Q: What does r²SCAN+rVV10 give for α-quartz SiO2(10-10) with 7.6 vicinal silanols per nm², after replacing 2.3 OH per nm² by Cl (1.31 nm² cell) (remark: from a provisional projection)?
A: The mean ICOHP of the intact back bonds to O before the modification (surface Si bonded to 1 Cl of the added atoms) is -8.96 eV and the mean ICOHP of the intact back bonds to O after the modification (surface Si bonded to 1 Cl of the added atoms) is -8.97 eV.